Cr2Ru [P-3m1, #164]; r²SCAN (remark: doubtful); mass density: 8.588 g cm⁻³; average distance from each atom to its closest neighbor: 2.558 angstrom; unit-cell parameter a: 4.218 angstrom; lattice parameter c: 5.146 angstrom; avg. 1NN shell distance (Cr site): 2.680 angstrom
PbP2O6F2 [P-3, #147]; r2SCAN+D3(BJ); mass density: 4.440 g cm⁻³; average distance from each atom to its closest neighbor: 1.578 angstrom; unit-cell parameter a: 5.050 angstrom; lattice parameter c: 6.827 angstrom; ⟨dNN⟩ (Pb site, 6-fold coordination): 2.140 angstrom
CuInBr4 [I-4, #82]; HSE06; mass density: 3.923 g cm⁻³; average distance from each atom to its closest neighbor: 2.488 angstrom; unit-cell parameter a: 6.164 angstrom; lattice parameter c: 11.10 angstrom; ⟨dNN⟩ (In site, 4-fold coordination): 2.533 angstrom
Hf4InC3 [P6_3/mmc, #194]; r²SCAN; mass density: 11.97 g cm⁻³; average distance from each atom to its closest neighbor: 2.361 angstrom; unit-cell parameter a: 3.305 angstrom; lattice parameter c: 25.36 angstrom; ⟨dNN⟩ (In site, 12-fold coordination): 3.221 angstrom